Computed values

Crystal, Space group, System, Method, Remark, Result
In3Ga2AlAs6, #6, "point defect Bi_As (site 4 of 6), 1 in 24", HSE03+SOC, -, calculated energy of the lowest unoccupied state relative to the highest occupied state 0.146 eV
HfTiFe2Ir2Ga2, #115, "point defect Sn_Ga (site 1 of 2), 1 in 8", r2SCAN+rVV10, doubtful, calculated energy of the lowest unoccupied state relative to the highest occupied state 0.000 eV
In5Ga2PSb6, #160, "point defect Sn_In (site 4 of 5), 6.67% Sn", HSE06 hybrid DFT, -, calculated energy of the lowest unoccupied state relative to the highest occupied state 0.000 eV
CsNiC2N2Cl, I4/mmm, "neutral Cs vacancy, 28-atom cell", GGA-PBEsol, -, calculated energy of the lowest unoccupied state relative to the highest occupied state 0.000 eV
ordered Sn0.25Si0.25Ge0.5, #26, "point defect v_Ge (q = 0) (site 4 of 4), 32-atom cell", HSE06 hybrid DFT, -, calculated energy of the lowest unoccupied state relative to the highest occupied state 0.000 eV
Cs2SnBr2Cl4, #139, -, GW (G₀W₀@PBEsol), -, calculated energy of the lowest unoccupied state relative to the highest occupied state 4.304 eV
Al6PAs3Sb2, #156, "point defect v_As (q = 0) (site 1 of 3), 48-atom cell", r2SCAN+rVV10, -, calculated energy of the lowest unoccupied state relative to the highest occupied state 0.000 eV
hexagonal GaTe, P63/mmc, "Be substituting for Ga, 25% Be", HSE06+D3(BJ), -, calculated energy of the lowest unoccupied state relative to the highest occupied state 0.000 eV
Cd4Hg3S6Se, #160, -, PBE0, -, calculated energy of the lowest unoccupied state relative to the highest occupied state 1.295 eV
skutterudite iridium triarsenide, -, -, AM05, -, calculated energy of the lowest unoccupied state relative to the highest occupied state 0.105 eV
WPbO4, #198, "point defect Bi_W, 1 in 4", HSE06 hybrid DFT, -, calculated energy of the lowest unoccupied state relative to the highest occupied state 0.000 eV; total spin magnetic moment of the cell 1 Bohr magnetons; largest on-site spin moment 0.254 Bohr magnetons
palmierite-type strontium orthovanadate, -, "point defect Na_V, 1 in 4", r2SCAN meta-GGA, doubtful: the cell's symmetry or starting geometry may have kept it from a lower structure, calculated energy of the lowest unoccupied state relative to the highest occupied state 0.000 eV
RbTe, Pbam, "Ca substituting for Rb, 1 in 16", r2SCAN meta-GGA, -, calculated energy of the lowest unoccupied state relative to the highest occupied state 0.000 eV
CaWO4, C2/c, "neutral W interstitial, 24-atom cell", DD-r2SCANH, -, calculated energy of the lowest unoccupied state relative to the highest occupied state 3.166 eV
SrCaSi, #157, "point defect Ga_Si (next to 6 Ca and 3 Sr), 1 in 9", HSEsol, doubtful, calculated energy of the lowest unoccupied state relative to the highest occupied state 0.050 eV
Ti5Pt5Ge3Si2, #160, "point defect Au_Pt (site 2 of 5), 20% Au", HSE06 hybrid DFT, "doubtful: the moment doesn't fit the electron count, so bands are partly filled on this k-mesh", calculated energy of the lowest unoccupied state relative to the highest occupied state 0.000 eV; total spin magnetic moment of the cell 0.875 Bohr magnetons; largest on-site spin moment 0.822 Bohr magnetons
wolframite-type scandium niobate, #13, "point defect Mn_Sc, 1 in 4", r2SCAN meta-GGA, -, calculated energy of the lowest unoccupied state relative to the highest occupied state 0.631 eV
SrTl2SnCl6, R3, "Pb substituting for Tl (site 2 of 2), 1 in 8", M08-HX, -, calculated energy of the lowest unoccupied state relative to the highest occupied state 3.523 eV; total spin magnetic moment of the cell 1 Bohr magnetons; largest on-site spin moment 0.400 Bohr magnetons
davemaoite (calcium metasilicate), #221, "point defect Y_Ca, 25% Y", r2SCAN meta-GGA, -, calculated energy of the lowest unoccupied state relative to the highest occupied state 0.000 eV
AgHg2AlTe4, #121, "point defect Pb_Ag, 1 in 4", mBEEF, -, calculated energy of the lowest unoccupied state relative to the highest occupied state 0.000 eV
vysotskite (palladium sulfide), -, "point defect Na_Pd (site 1 of 3), 6.25% Na", HSE06 hybrid DFT, -, calculated energy of the lowest unoccupied state relative to the highest occupied state 0.087 eV; total spin magnetic moment of the cell 1 Bohr magnetons; largest on-site spin moment 0.117 Bohr magnetons
Cu3PSe4, Pmn21, "C substituting for P, 1 in 4", DFT-LDA, -, calculated energy of the lowest unoccupied state relative to the highest occupied state 0.000 eV
TeAs2, P-3m1, -, HSE06+D3(BJ), -, calculated energy of the lowest unoccupied state relative to the highest occupied state 0.000 eV
CdHg2STe2, Cm, "Zn substituting for Cd, 1 in 6", r2SCAN meta-GGA, -, calculated energy of the lowest unoccupied state relative to the highest occupied state 0.200 eV; calculated largest energy gap near the Fermi level 0.201 eV
Sb2SSeTe, -, "Ge substituting for Sb (site 4 of 6) in a sheet, 1 in 18", SCAN+rVV10, -, calculated energy of the lowest unoccupied state relative to the highest occupied state 0.000 eV
Al4ZrTiO10, #38, "point defect v_Al (q = 0) (site 2 of 2), 48-atom cell", r2SCAN+D3(BJ), -, calculated energy of the lowest unoccupied state relative to the highest occupied state 1.125 eV
BaTiO3, Amm2, "Ir substituting for Ti, 1 in 6", HISS, -, calculated energy of the lowest unoccupied state relative to the highest occupied state 2.294 eV; total spin magnetic moment of the cell 1 Bohr magnetons; largest on-site spin moment 0.575 Bohr magnetons
Ba3NiO4, R-3c, "W substituting for Ni, 1 in 4", HSE06 hybrid DFT, -, calculated energy of the lowest unoccupied state relative to the highest occupied state 0.738 eV; total spin magnetic moment of the cell 6 Bohr magnetons; largest on-site spin moment 1.480 Bohr magnetons
ScAu3O6, #2, "point defect Pb_Au (site 2 of 3), 4.76% Pb", HISS, -, calculated energy of the lowest unoccupied state relative to the highest occupied state 1.584 eV; total spin magnetic moment of the cell 1 Bohr magnetons; largest on-site spin moment 0.160 Bohr magnetons
WSnS4, #164, "point defect P_S (site 3 of 4), 1 in 24", HSE06+D3(BJ), -, calculated energy of the lowest unoccupied state relative to the highest occupied state 0.000 eV
In6GaSb7, #1, "point defect Sb_In (q = 0) (site 5 of 6), 28-atom cell", optB88-vdW, -, calculated energy of the lowest unoccupied state relative to the highest occupied state 0.000 eV
Hf2GeSiO8, #35, "point defect Er_Hf (site 1 of 2), 1 in 8", HSEsol, -, calculated energy of the lowest unoccupied state relative to the highest occupied state 0.000 eV; total spin magnetic moment of the cell 4 Bohr magnetons; largest on-site spin moment 3.095 Bohr magnetons